{"formula": "V-Mo-Ru compound V2MoRu", "sg": "Fm-3m, no. 225", "case": "at 3 GPa", "xc": "WC", "DOS near E_F (about ±0.2 eV) [states/eV per atom]": 0.535}
{"formula": "AgSbSe2", "sg": "R-3m", "experiment": "AgSbSe2 (Fm-3m): formation enthalpy = -91 kJ/mol, or -0.236 eV/atom (298 K, EMF)", "xc": "LDA", "heat of formation [eV/atom]": -0.16}